Co₂Na₅S₄Br (space group I4mm)
functional: r²SCAN
net spin moment: 0.00 μB/atom

Sr₃SeS₂ (space group P3̄m1)
functional: r2SCAN+rVV10
conduction-band effective mass: 0.41 m0

In₄PtSr (space group Cmcm)
functional: r²SCAN
elastic stiffness C11: 108 GPa
elastic stiffness C12: 31.4 GPa
elastic stiffness C13: 57.4 GPa
elastic stiffness C22: 111 GPa
elastic stiffness C23: 36.6 GPa
elastic stiffness C33: 82.4 GPa

SrGeS₂ (space group C2/m)
functional: r2SCAN+rVV10
formation energy: -1.35 eV atom⁻¹

Ga₃InAg₄Sr₂ (space group P4̄m2)
functional: r²SCAN
compression modulus: 60 GPa

Cu₄Mg (space group I4/m)
functional: r²SCAN
plasma frequency: 8.32 eV
r.m.s. Fermi speed: 10.8 ×10⁵ m/s
bulk resistivity × electron mean free path: 7.74 ×10⁻¹⁶ Ω m²
minimum plasma energy ħω_p: 8.30 eV
largest principal plasma frequency: 8.33 eV
product of bulk resistivity and mean free path (ρ_0λ) along the optimal axis: 7.68 ×10⁻¹⁶ Ω m²

Rh₂Mo (space group Pnma)
functional: r²SCAN
average Bader charge of Mo: 0.88 e
average Bader charge of Rh: -0.44 e

In₄Sr₂Ba₃ (space group P3̄m1)
functional: r²SCAN
real part of the dielectric constant at a wavelength of 633 nm: -5.1
imaginary relative permittivity (2nk) at 633 nm: 15